[HSE06] BiNbS2Se2 (Pm), isolated sheet, 2 layers (remark: doubtful): electron affinity = 5.14 eV
[r2SCAN+D3(BJ)] SnS2(110) surface (I-42d), 9.5 Å film: ionization potential (IP) = 6.49 eV; vs expt.: SnS2 (P-3m1): ionisation energy 6.44 eV (single crystal, 300 K, slight surface contamination, possible band bending, XPS)
[LDA] Si5C (I-4m2): density of states within about 0.2 eV of the Fermi energy = 0.061 states/eV per atom
[PBEsol0] cubic CeO2, Nd-for-Ce substitution (Nd(Ce)), 1 in 8 (remark: doubtful): calculated maximum bandgap in the neighbourhood of the Fermi energy = 3.490 eV; vs expt.: undoped CeO2 (Fm-3m): band gap 3.15 eV
[GW (G0W0 from PBE)] HfO2 (Pca21), Zr substituting for Hf, 25% Zr: calculated maximum bandgap in the neighbourhood of the Fermi energy = 5.634 eV, calculated HOMO-LUMO gap = 5.634 eV; vs expt.: undoped HfO2 (monoclinic, P21/c): band gap 6.0 eV (approximate)
[PBE] Mn2FeCo5 (C2/m): magnetic moment per atom = 2.02 μB per atom
[r2SCAN] AlN (remark: doubtful: it includes the strain energy of another functional's geometry): ΔHf = -1.69 eV per atom; vs expt.: formation enthalpy -318 kJ/mol, or -1.65 eV/atom (hexagonal, 298.15 K)
[LDA] ordered Ba0.5Sr0.5Zr0.5Ti0.5O3 (F-43m): compression modulus = 186 GPa